Simulation summary

Sc-Zn-Ga compound Sc2ZnGa in Fm-3m, cubic
functional: MACE-MPA-0 (machine-learned potential)
remark: without LO-TO splitting
top optical phonon: 195 cm-1

ordered Na0.5Li0.5O in P-6m2, hexagonal
functional: SevenNet-l3i5 (machine-learned potential)
remark: without LO-TO splitting
top optical phonon: 714 cm-1

Pt2Mo-type VNi2 in Immm, orthorhombic, -1.6% (001) biaxial strain
functional: HSE06
remark: without LO-TO splitting
top optical phonon: 296 cm-1

NiAg2In in I4/mmm
functional: GGA-PBEsol
remark: without LO-TO splitting
top optical phonon: 181 cm-1

arsenopyrite-type RuSbTe in P21/c
functional: GGA-PBEsol
remark: without LO-TO splitting
top optical phonon: 261 cm-1

Ir-Rh-Cd-Al compound IrRhCdAl in F-43m, cubic
functional: GGA-PBEsol
remark: without LO-TO splitting
top optical phonon: 259 cm-1

hafnium tantalum gallium nitride (HfTa3Ga2N2) in P3m1, trigonal
functional: SevenNet-0 (machine-learned potential)
remark: doubtful: it relaxed to a cell whose proportions differ from the given one's by over 8%; without LO-TO splitting
top optical phonon: 477 cm-1

PbSi3CGe3 in Pmm2
functional: GFN1-xTB (tight binding)
remark: without LO-TO splitting
top optical phonon: 731 cm-1

W-Pt-Rh compound WPtRh in P4/nmm, tetragonal, at the lattice parameters of WPtCu
functional: r²SCAN
remark: without LO-TO splitting
top optical phonon: 270 cm-1

lithium strontium telluride (Li2SrTe2) in P-3m1, trigonal
functional: GGA-PBEsol
remark: without LO-TO splitting
top optical phonon: 315 cm-1

thallium zinc indium chloride (TlZnInCl6) in P312, trigonal
functional: HSE06
remark: without LO-TO splitting
top optical phonon: 276 cm-1

HfZrSe2Te2 in P-3m1, trigonal
functional: HSE06+D3(BJ)
remark: without LO-TO splitting
top optical phonon: 250 cm-1

Ga3AlP2Bi2 in P3m1
functional: PET-MAD-S 1.6 (machine-learned potential)
remark: without LO-TO splitting
top optical phonon: 359 cm-1

Mn-Fe-In-Ga compound MnFeInGa in Pmmm, orthorhombic, -3% equibiaxial strain in (010), other strain components zero
functional: SevenNet-l3i5 (machine-learned potential)
remark: doubtful: it relaxed to a cell whose proportions differ from the given one's by over 8%; without LO-TO splitting
top optical phonon: 261 cm-1

ordered AlP0.625Sb0.375 in Pm, monoclinic, +0.75% (010) biaxial strain
functional: MACE-MPA-0+D3(BJ) (machine-learned potential)
remark: without LO-TO splitting
top optical phonon: 419 cm-1

V3C2N in Immm, orthorhombic, +1% (001) biaxial strain
functional: HSE06
remark: without LO-TO splitting
top optical phonon: 709 cm-1